First-principles data

Task: estimate the r²SCAN+rVV10 result for monoclinic Te4TiZr (P2/m).
Answer: d_interlayer (bulk) 6.66 angstrom and minimum interatomic separation between neighbouring layers 3.87 angstrom

Q: What does r²SCAN+rVV10 give for monoclinic RhTe6V2 (C2/m)?
A: The d_interlayer (bulk) is 6.40 angstrom and the minimum interatomic separation between neighbouring layers is 3.62 angstrom.